With HISS, we obtain for Tc at the In position in indium phosphide (InP) (net spin 1 μB at charge +1 and 0 μB at charge 0) a ΔQ (+1/0) of 1.40 amu^½ Å and a max. atomic displacement, +1/0 of 0.04 angstrom.
With hybrid DFT (HSE06), we obtain for Si on Hf's site next to a vacancy of O in HfZrO4 (space group Pc) (on the O site with 2 Hf + 1 Zr neighbours at a mean 2.11 Å, net spin 0 μB at charge 0 and 1 μB at charge -1, in a metastable form at charge -1) (remark: it has rearranged away from the named sites) a ΔQ (0/-1) of 2.02 amu^½ Å and a max. atomic displacement, 0/-1 of 0.18 angstrom.
Calculations on a substitutional In impurity complexed with a substitutional Se impurity in Si (net spin 0 μB at charge +1 and 1 μB at charge 0) with HISS yield a ΔQ (+1/0) of 1.21 amu^½ Å and a max. atomic displacement, +1/0 of 0.08 angstrom.
Calculations on interstitial H near the HfO₂/Ge(001) interface (3.8 Å into the amorphous HfO2 from interface 1, the upper (001) face of Ge against HfO2, bonded to 1 O at charge +1, bonded to 3 Hf at charge -1) with hybrid DFT (HSE06) (remark: one site in one model; one charge is only metastable; includes a wider rearrangement of the stack; its rebonding leaves an atom further out short of a bond; its depth differs with its charge; this method missed its lab check; includes rebonding) yield a ΔQ (+1/0) of 22.1 amu^½ Å.
With hybrid DFT (HSE06), we obtain for N on O's site next to Ta on Hf's site in monoclinic HfO2 (space group P21/c) (on the O site with 4 Hf neighbours at a mean 2.20 Å, net spin 0 μB at charge 0 and 1 μB at charge -1) a ΔQ (0/-1) of 1.48 amu^½ Å and a max. atomic displacement, 0/-1 of 0.13 angstrom.
Calculations on interstitial O near the interface of SiO2 on Si(110) (5.7 Å into the amorphous SiO2 from interface 2, bonded to 1 H + 1 O at charge 0, bonded to 1 H + 1 Si at charge -2) with hybrid DFT (HSE06) (remark: one site in one model; the defect moves or rebonds away from this site; not converged with the cell's size; this method missed its lab check; includes rebonding) yield a ΔQ (0/-2) of 10.5 amu^½ Å.
With hybrid DFT (HSE06), we obtain for Hg at the Al position in alpha-Al₂O₃ (net spin 1 μB at charge 0 and 0 μB at charge -1) a ΔQ (0/-1) of 4.07 amu^½ Å and a max. atomic displacement, 0/-1 of 0.26 angstrom.
Calculations on As at the Si position complexed with Cl at the C position in 4H-SiC (on the hexagonal site of C and the hexagonal site of Si, net spin 1 μB at charge +1 and 0 μB at charge 0) with hybrid DFT (HSE06) (remark: depends on the cell's size) yield a ΔQ (+1/0) of 0.99 amu^½ Å and a max. atomic displacement, +1/0 of 0.14 angstrom.